With r2SCAN, we obtain for TaB2 (space group R-3m) a mass density of 11.89 g/cm³, an E_compound − E_competing phases of 43 meV/atom, a cohesive energy of 7.48 eV/atom and a density of states at the Fermi energy of 0.24 per eV per atom. When TaB2 (AlB2 type, P6/mmm) is measured, the density is 12.6 g/cm³ (X-ray density). When TaB2 (hexagonal, P6/mmm) is measured, the cohesive energy is 7.37 eV per atom (atomization energy from thermochemical data at 298 K).
With r2SCAN, we obtain for Ca3PbHgO6 (space group R-3c) a mass density of 6.63 g/cm³, an E_compound − E_competing phases of 196 meV/atom and a cohesive energy of 4.42 eV/atom.
With PBE, we obtain for Ti3PtB4 (space group P-6m2) a mass density of 7.54 g/cm³, an E_compound − E_competing phases of 88 meV/atom, a cohesive energy of 6.74 eV/atom and a density of states at the Fermi energy of 0.58 per eV per atom.
Calculations on Cs2Hg3Te4 (space group Pbcn) with r2SCAN+rVV10 yield a mass density of 6.73 g/cm³, an E_compound − E_competing phases of -22 meV/atom and a cohesive energy of 2.15 eV/atom.
Calculations on Eu2AlTaO6 (space group R-3) with PBE yield a mass density of 8.41 g/cm³, an E_compound − E_competing phases of -17 meV/atom and a cohesive energy of 6.43 eV/atom.
With r2SCAN, we obtain for EuO(OH) (space group R-3m) a mass density of 6.20 g/cm³, an E_compound − E_competing phases of 28 meV/atom and a cohesive energy of 4.92 eV/atom.
With r2SCAN+U, we obtain for Co2O(PO4) (space group I4_1/amd) a mass density of 4.38 g/cm³ and a density of states at the Fermi energy of 0.12 per eV per atom.
With r2SCAN, we obtain for LiGdO2 (space group Pnma) a mass density of 7.05 g/cm³, an E_compound − E_competing phases of 8 meV/atom and a cohesive energy of 5.88 eV/atom.
With r2SCAN, we obtain for Li2Sr3Ni5N4 (space group Immm) a mass density of 4.54 g/cm³, an E_compound − E_competing phases of 7 meV/atom, a cohesive energy of 4.17 eV/atom and a density of states at the Fermi energy of 0.46 per eV per atom.
With r2SCAN+U, we obtain for MgCoO2 (space group I-42d) a mass density of 4.02 g/cm³.
Calculations on K3In2Br5 (space group I4/mmm) with r2SCAN+rVV10 yield a mass density of 3.54 g/cm³, an E_compound − E_competing phases of 28 meV/atom and a cohesive energy of 3.00 eV/atom.
With r2SCAN+rVV10, we obtain for Sillén X1 phase BaBiO2Br a mass density of 6.71 g/cm³, an E_compound − E_competing phases of -76 meV/atom and a cohesive energy of 4.58 eV/atom.
Calculations on NbOsB (space group P-62m) with r2SCAN yield a mass density of 13.24 g/cm³, an E_compound − E_competing phases of 7 meV/atom, a cohesive energy of 7.50 eV/atom and a density of states at the Fermi energy of 0.29 per eV per atom.
With r2SCAN, we obtain for CsRb2As (space group Pmmn) a mass density of 3.99 g/cm³, an E_compound − E_competing phases of 11 meV/atom and a cohesive energy of 1.66 eV/atom.
With r2SCAN, we obtain for SrInSn (space group P6_3/mmc) a mass density of 5.63 g/cm³, an E_compound − E_competing phases of -27 meV/atom, a cohesive energy of 3.12 eV/atom and a density of states at the Fermi energy of 0.12 per eV per atom.
Calculations on Pt2MnAl (space group P4/mmm) with r2SCAN yield a mass density of 13.50 g/cm³, an E_compound − E_competing phases of 4 meV/atom, a cohesive energy of 5.48 eV/atom and a density of states at the Fermi energy of 0.20 per eV per atom.
With r2SCAN, we obtain for YCo3 (space group R-3m) a mass density of 7.51 g/cm³, a cohesive energy of 4.66 eV/atom and a density of states at the Fermi energy of 0.88 per eV per atom.
With r2SCAN+rVV10, we obtain for Th2TeBr2 (space group R-3m) a mass density of 8.26 g/cm³ and a cohesive energy of 5.10 eV/atom.
With r2SCAN, we obtain for SrPdIn4 (space group Cmcm) a mass density of 7.32 g/cm³, an E_compound − E_competing phases of 2 meV/atom, a cohesive energy of 3.14 eV/atom and a density of states at the Fermi energy of 0.35 per eV per atom.
Calculations on Mg2In2O5 (space group Cmcm) with r2SCAN yield a mass density of 6.00 g/cm³, an E_compound − E_competing phases of 82 meV/atom and a cohesive energy of 4.76 eV/atom.
Calculations on kesterite-type Cu2ZnGeS4 with r2SCAN+rVV10 yield a mass density of 4.46 g/cm³, an E_compound − E_competing phases of -7 meV/atom and a cohesive energy of 3.86 eV/atom. As measured, Cu2ZnGeS4 (wurtz-stannite, Pmn21) has a density of 4.346 g/cm³ (300 K, X-ray).
With PBE, we obtain for IrSb2 (space group Pa-3) a mass density of 10.60 g/cm³, an E_compound − E_competing phases of 134 meV/atom, a cohesive energy of 4.46 eV/atom and a density of states at the Fermi energy of 0.94 per eV per atom. In the lab, IrSb2 (arsenopyrite, P21/c) shows a density of 11.17 g/cm³ (298 K).
Calculations on ramsdellite MnO2 with PBE yield a mass density of 4.72 g/cm³ and a cohesive energy of 5.07 eV/atom. As measured, MnO2 (Pnma) has a density of 4.84 g/cm³ (ramsdellite, calculated from X-ray cell). As measured, MnO2 (phase not stated) has a cohesive energy of 1299.1 kJ/mol (298.15 K, atomisation enthalpy at 298 K).
Calculations on YRe3B2 (space group P6/mmm) with r2SCAN yield a mass density of 13.42 g/cm³, an E_compound − E_competing phases of 185 meV/atom, a cohesive energy of 6.74 eV/atom and a density of states at the Fermi energy of 0.62 per eV per atom.
Calculations on Sr5CdSn3 (space group P6_3/mcm) with r2SCAN yield a mass density of 4.77 g/cm³, a cohesive energy of 2.82 eV/atom and a density of states at the Fermi energy of 0.85 per eV per atom.
With r2SCAN+rVV10, we obtain for CuAlP2Se6 (space group R3) a mass density of 4.51 g/cm³ and a cohesive energy of 3.48 eV/atom.
Calculations on Na3Sr2Bi5Ni2O18 (space group Cm) with r2SCAN+U yield a mass density of 6.45 g/cm³, an E_compound − E_competing phases of 45 meV/atom and a density of states at the Fermi energy of 0.11 per eV per atom.
Calculations on AuUS (space group P4/nmm) with PBE yield a mass density of 12.33 g/cm³, an E_compound − E_competing phases of 62 meV/atom, a cohesive energy of 4.99 eV/atom and a density of states at the Fermi energy of 1.54 per eV per atom.
Calculations on RhTe6I3 (space group R-3c) with r2SCAN+rVV10 yield a mass density of 6.04 g/cm³, an E_compound − E_competing phases of -38 meV/atom and a cohesive energy of 2.76 eV/atom.
With r2SCAN, we obtain for TiTaTc (space group I4mm) a mass density of 11.29 g/cm³, an E_compound − E_competing phases of 11 meV/atom, a cohesive energy of 6.72 eV/atom and a density of states at the Fermi energy of 0.76 per eV per atom.
Calculations on Mn2Ni2Ga (space group I4mm) with r2SCAN yield a mass density of 7.73 g/cm³, a cohesive energy of 3.99 eV/atom and a density of states at the Fermi energy of 0.448 per eV per atom.
Calculations on NiCrO(AsO4) (space group C2/c) with r2SCAN yield a mass density of 4.85 g/cm³, an E_compound − E_competing phases of 23 meV/atom and a cohesive energy of 4.79 eV/atom.